Calculated properties

fluorinated α-Al₂O₃(0001) (15.3 bridging F/nm²) with adsorbed TiCl₄, coverage 0.73 per nm², intact by RPA+rSE@PBEsol//r2SCAN+rVV10 (remark: not checked against measurements) -> binding energy to the surface (negative if bound) -0.30 eV